Calculated properties

r2SCAN + T-matrix and Boltzmann transport run on zinc indium gallium oxide ZnInGaO4 in R3m, no. 160, boron dopant on a gallium site (B_Ga), direction-averaged, ordered cell, neutral charge state, n_def = 1×10^20 cm^-3 (remark: this method missed its lab check; the real, disordered material conducts heat much less well) finished: lattice contribution to thermal conductivity at room temperature including boundary scattering with Lb = 20 nm = 4.80 W/(m·K), lattice contribution to thermal conductivity at room temperature including boundary scattering with Lb = 100 nm = 8.21 W/(m·K), lattice contribution to thermal conductivity at room temperature including boundary scattering with Lb = 1000 nm = 14.1 W/(m·K)
DD-r2SCAN run on α-quartz SiO2, aluminum dopant on a silicon site (Al_Si), total magnetic moment 1 μB for q = 0 and 0 μB for q = -1 (remark: such values missed their lab check) finished: vertical emission energy for radiative capture of an electron by the defect in charge state 0 = 5.71 eV, vertical photoionisation energy for electron release from charge state -1 = 9.01 eV, classical (Franck-Condon) emission energy for radiative hole capture at charge -1 = 1.57 eV, vertical optical ionization energy, hole to the valence band, initial charge state 0 = 4.88 eV